First-principles data

DFT-r2SCAN predicts that Ir3RhY4 (space group P4/mmm) has a spectral position of the reflectivity minimum of 480 nm and a reflectance at the dip of 30 %. DFT-r2SCAN predicts that LaPd3Al5 (space group Cmcm) has a spectral position of the reflectivity minimum of 430 nm and a reflectance at the dip of 41 %.